{"compound": "oxygen vacancy in amorphous indium–gallium–zinc oxide (In:Ga:Zn atomic ratio 1:1:4)", "system": "simulation cell of 156 atoms, sample ID 4", "method": "DD-PBE0 + transition-state theory with r2SCAN prefactors", "remark": "a learned potential made the glass; not checked against measurements; corrected for the glass's own relaxation", "log₁₀ D_q (cm² s⁻¹), q = +2, at 100 °C": -20.2, "log₁₀ D_q (cm² s⁻¹), q = +2, at 200 °C": -16.2, "log₁₀ D_q (cm² s⁻¹), q = +2, at 300 °C": -13.7}
{"compound": "amorphous In-Zn-O with In:Zn = 5:1", "system": "O atom (neighbours In at 2.11 Å (which has 4 O), In at 2.15 Å (6 O), In at 2.18 Å (5 O), In at 2.38 Å (6 O)), sample 1, generated by quenching, no defect introduced, smeared by 1 eV, energy axis anchored to the peak position measured for ZnO", "method": "LAK with a full core hole on r2SCAN geometries", "remark": "not checked against measurements; a learned potential made the glass", "maximum cross-section σ_max of the 1st of 2 O K-edge absorption peaks [Mb]": 1.12, "maximum cross-section σ_max of O K-edge absorption peak 2 of 2 [Mb]": 0.79}
{"compound": "wurtzite GaN", "space_group": "P63mc", "system": "Cd on Ga's site next to interstitial F, charge -1, spin 1/2, about C1 symmetry, nucleus: N with 3 Ga at 1.88 to 2.02 Å and 1 Cd at 2.52 Å, with the most spin", "method": "hybrid DFT (HSE06)", "smallest-magnitude principal value of the ¹⁴N hyperfine tensor [MHz]": -9.66, "¹⁴N A-tensor eigenvalue of intermediate magnitude [MHz]": -9.92, "A(¹⁴N) principal value (largest in magnitude) [MHz]": 96.3, "core contribution to A_iso(¹⁴N) [MHz]": -36.1}
{"compound": "a-InGaZnO4 (cooling rate 3 K/ps)", "system": "Zn atom (bonded to 4 O; 2.89 Å from the defect) at an O vacancy (charge +2; the missing O was bonded to 1 In and 1 Ga; nearest metals In at 2.3 Å, Zn at 2.9 Å, Ga at 3.1 Å, In at 3.2 Å and In at 3.3 Å)", "method": "DFT (r2SCAN)", "remark": "such values missed their lab check; a learned potential made the glass; includes a lasting rearrangement of the glass", "⁶⁷Zn C_Q [MHz]": -17.2, "asymmetry parameter of the nuclear quadrupole interaction": 0.72}
{"compound": "Si(100)-(2×1), with one Cl on each dimer atom", "system": "etch step (*Si)2(*SiCl)SiCl + CF3(g) → (*Si)2SiCl(CF3) + *SiCl• (CF3• breaking the Si-Si dimer bond), 1.18 nm² cell", "method": "transition-state theory on HSE06-D3(BJ)//r2SCAN+rVV10", "remark": "this method missed its lab check on barriers; a lower path may exist; semilocal DFT tends to lower or remove radicals' barriers", "decadic logarithm of the barrier-crossing frequency per vacant site in s⁻¹ from the gas at 1 Torr and 25 °C": -13.0, "decadic logarithm of the barrier-crossing frequency per vacant site in s⁻¹ from the gas at 1 Torr and 250 °C": -6.8, "decadic logarithm of the barrier-crossing frequency per vacant site in s⁻¹ from the gas at 1 Torr and 600 °C": -3.3, "log10(k/s⁻¹) for barrier crossing from the adsorbed state at 25 °C": -4.7, "log10(k/s⁻¹) for barrier crossing from the adsorbed state at 250 °C": 2.0}
{"compound": "Ru(acetylacetonato)3 on (0001)-oriented Ru with predeposited Si at an areal density of 15.7 atoms/nm²", "system": "1.59 nm² cell, acac: acetylacetonate", "method": "rev-vdW-DF2", "remark": "this method missed its lab check on clean surfaces; the search may have missed a lower arrangement of the layer", "surface binding energy of the adsorbate, E_b (negative if bound) [eV]": -1.18}
{"compound": "rhombohedral lanthanum aluminum oxide", "space_group": "R-3c", "system": "nitrogen interstitial", "method": "DFT (r2SCAN)", "Bader charge on N for defect charge state q = +3 [e]": 0.31, "Bader charge on N for defect charge state q = +2 [e]": 0.10, "Bader charge on N for defect charge state q = +1 [e]": -0.21, "Bader charge on N for defect charge state q = 0 [e]": -0.69, "Bader charge on N for defect charge state q = -1 [e]": -1.12}
{"compound": "amorphous HfO2 on single-layer WS2", "system": "O atom (bonded to 3 Hf at 2.00 to 2.18 Å; 2.4 Å from the defect's centre; 4.1 Å into the amorphous HfO2 from the interface) at an O vacancy (charge +1; spin moment 1 μB; 3.2 Å into the amorphous HfO2 from the interface) in a stack", "method": "r2SCAN ΔSCF on HSE06+D3(BJ) geometries", "remark": "atoms' shifts narrowly missed their lab check; one small model of the interface; the mean of any spin-split line", "core-level shift (CLS) of O 1s from its mean binding energy inside the pristine (defect-free) amorphous HfO2 [eV]": 0.39}
{"compound": "RhAl", "space_group": "Pm-3m", "system": "Pt on Al's site", "method": "DFT (r2SCAN)", "remark": "not checked against measurements", "solution energy of Pt relative to bulk Pt and bulk Al [eV]": 2.36}
{"compound": "adsorbed CH3CH2CH2CH3 → adsorbed CH3CH2CH2CH2 + adsorbed H on θ-CuAl2(101) with Al/Cu termination", "method": "r2SCAN+rVV10//rev-vdW-DF2", "remark": "the same calculation in rev-vdW-DF2 missed its lab check", "E_TS − E_IS, with the adsorbed reactant as initial state [eV]": 1.47, "saddle-point energy with respect to the gaseous reactant [eV]": 1.13}
{"compound": "gaseous Al(tBu)3", "system": "name: tris(tert-butyl)aluminium", "method": "binary-encounter-Bethe (BEB) theory on G0W0 levels//ωB97X-D3(BJ)", "remark": "not checked against measurements", "70 eV total electron ionisation (EI) cross-section [Å²]": 39.9, "100 eV total electron ionisation (EI) cross-section [Å²]": 38.2, "200 eV total electron ionisation (EI) cross-section [Å²]": 29.7, "500 eV total electron ionisation (EI) cross-section [Å²]": 17.1, "1000 eV total electron ionisation (EI) cross-section [Å²]": 10.3}
{"compound": "cubic lanthanum(III) oxide", "space_group": "Ia-3", "system": "titanium interstitial", "method": "DFT (r2SCAN)", "remark": "may be far off, from a poor partition", "Bader charge on Ti for defect charge state q = +4 [e]": 2.13, "Bader charge on Ti for defect charge state q = +3 [e]": 1.88, "Bader charge on Ti for defect charge state q = +2 [e]": 1.59, "Bader charge on Ti for defect charge state q = +1 [e]": 1.17, "Bader charge on Ti for defect charge state q = 0 [e]": 1.18}
{"compound": "SiO2/Si(110) interface", "system": "O atom (bonded to 1 Si at 1.60 Å and 1 P at 1.61 Å with an angle of 146°; bonded to the added P; 2.9 Å into the amorphous SiO2 from the interface) at a Si dangling bond (backed by three O) with P in place of the Si (charge 0; 4.3 Å into the amorphous SiO2 from the interface) in a stack", "method": "PBEsol ΔSCF on HSE06 geometries", "remark": "atoms' shifts narrowly missed their lab check; one small model of the interface", "XPS binding-energy shift of O 1s from the same atom's defect-free value [eV]": 0.01, "initial-state contribution to the O 1s core-level shift relative to the same atom without the defect [eV]": 0.24, "final-state component of the O 1s CLS vs. the same atom in the defect-free cell [eV]": -0.23}
{"compound": "4H-carborundum", "system": "platinum replacing silicon, 4H polytype, charge +2, on the Si site with 4 C at 1.89 to 1.90 Å, atom: Si with 4 C at 1.87 to 1.91 Å, 3.1 Å from the defect", "method": "PBEsol ΔSCF on r2SCAN geometries", "remark": "such values missed their lab check; the frozen core may make Si's shifts 10 to 20% too large", "silicon 2p core-electron binding energy minus its value at the same site in the defect-free lattice [eV]": 0.73, "Si 2p core-level binding energy shift relative to the average over Si sites in the perfect crystal [eV]": 0.75}
{"compound": "amorphous In-Ga-O with In:Ga = 3:1", "system": "In atom (with a share of the trapped electrons; neighbours O at 2.19, 2.24, 2.27, 2.58 and 2.64 Å; nearest metal In at 3.08 Å; 1.48 Å from the defect) at an O vacancy (charge 0; the missing O was bonded to 3 In and 1 Ga; nearest metals In at 1.5 Å, In at 2.4 Å, Ga at 2.5 Å, In at 2.6 Å and In at 2.8 Å)", "method": "LAK ΔSCF on r2SCAN geometries", "remark": "not checked against measurements; a learned potential made the glass; it may ionize in a larger cell; includes a lasting rearrangement of the glass", "core-electron binding energy shift ΔCEBE of In 3d from the In mean in the defect-free film [eV]": -0.57}
{"compound": "amorphous GeO2", "system": "reaction Ge-O + NH3 → Ge-NH2 + H-O of one molecule with one Ge-O bond, at one 1.76 Å bond picked for a low product, with the attacked Ge bonded to 4 O, and the leaving O to 2 Ge at an angle of 142° to the bond", "method": "r2SCAN+rVV10", "remark": "this method missed its lab check on reaction energies; a learned potential made the glass", "reaction energy relative to the gas-phase molecule and the pristine glass (negative = exothermic) [eV]": -0.88}